First-principles data

SbFeNi2O6 (space group R3, no. 146), (0001) in-plane biaxial strain of -1% / PBE (remark: doubtful) / magnetization M 0.5 μB per atom
inverse spinel magnesium gallate (space group Imma, no. 74), +1.5% uniaxial strain parallel to [001] / PBEsol / maximum distance from Mg to its first-shell neighbors 2.082 angstrom / mean strain normal to the load axis -0.506 %
MgGe2Sn3O6 (space group P4mm, no. 99) / rev-vdW-DF2 / density 5.137 g cm⁻³ / average nearest-neighbor distance ⟨dNN⟩ 2.124 angstrom / lattice parameter a 3.791 angstrom / unit-cell edge length c 13.98 angstrom / average Ge-site bond length (4 nearest neighbors) 2.128 angstrom
SnZnSi2O6 (space group C2/c, no. 15), (100) in-plane biaxial strain of +2.25% / rSCAN / average electron effective mass 1.11 mₑ